Calculated properties

| compound | symmetry | case | method | remark | principal ²⁹Si hyperfine value (smallest in size) [MHz] | principal ²⁹Si hyperfine value (middle in size) [MHz] | principal ²⁹Si hyperfine value (largest in size) [MHz] |
|---|---|---|---|---|---|---|---|
| diamond cubic Si | Fd-3m | Mg<sub>i</sub> defect, charge +1, spin 1/2, about Td symmetry, nucleus: Si with 4 Si at 2.36 Å, 4.73 Å from the atom with the most spin, mean of 4 alike | hybrid DFT (HSE06) | probably depends on the cell's size; sensitive to the k-mesh; the isotropic part lacks core polarization | -24.7 | -24.7 | -25.8 |
| 4H-SiC | - | Mg<sub>Si</sub>-O<sub>i</sub>, 4H polytype, charge +1, spin 1/2, on the quasi-cubic site of Si, about C1 symmetry, nucleus: Si with 4 C at 1.86 to 1.88 Å, 1.86 Å from the atom with the most spin, the higher in isotropic coupling's size of 2 such | hybrid DFT (HSE06) | the isotropic part lacks core polarization | 28.8 | 30.0 | 31.3 |